Simulation summary

| compound | symmetry | system | method | remark | result |
|---|---|---|---|---|---|
| monoclinic InGaZnO₄ (IGZO) | P2/m | (Zn_Ga + N_O) complex, with an ordered cation distribution, O site with local environment 2 Ga + 2 Zn, mean neighbour distance 1.99 Å, net spin moment 2 μB when the charge is +2 and 1 μB when it is +1, in a metastable geometry when it is +1 | HISS + one-dimensional multiphonon theory with HSE06 coupling | one charge is never the lowest (negative U); depends on where the coupling is taken; such values missed their lab check badly, and real capture can be far faster | direct multiphonon capture cross-section at 300 K (hole capture at charge +1) 1.1e-22 cm² |
| inner-sphere complex formation in water ([Y(H₂O)₈]³⁺ + Br⁻ ⇌ [YBr(H₂O)₇]²⁺ + H₂O) | - | - | PBE0-D3(BJ)/SMD//B3LYP-D4 with no outer waters | the same calculation in ωB97M-V/SMD missed its lab check; the method's mean absolute error on like measurements is 10.0 log units | log10 of the binding constant at 25 °C 2.9 |
| amorphous Si3N4 with 4.3 NH2 and 4.3 NH per nm² | - | etch step (*N)SiF3 + HF(g) + NH3(g) → *NH + NH3(g) + SiF4(g) (HF breaking the last Si-N back bond, with NH3 as the proton's relay; once the site has reacted with 2 HF), at the Si that starts bonded to F at 1.57, F at 1.58, F at 1.59 and N at 1.68 Å, whose 1.68 Å bond breaks, 1.16 nm² cell | r2SCAN+rVV10 | its edge-sharing tetrahedra may be unusually reactive; one patch of a glass that a learned potential made; one site of one small amorphous model; the reference surface relaxed to a lower form; the surface is metastable, as it has a lower form | length of the new N-H bond in the product 1.03 Å |
| ZrSiO4 | I41/amd | interstitial W | DFT (r2SCAN) | - | Bader charge of the W atom (defect charge +4) 2.38 e |